Computed values

KHg₂F₅ (space group Immm, #71) by DFT-PBEsol → bulk elastic modulus 51 GPa
La₄Ga₃FeO₁₂ (space group P1̄, #2) by PET-OMat-S (machine-learned potential) → bulk elastic modulus 155 GPa
MnFe₅Cd₄ (space group P4/mmm, #123) by DFT (LDA) → bulk elastic modulus 162 GPa
Mg2NiO3 (space group P-3m1) by rigid-ion Morse (force field) → bulk elastic modulus 176 GPa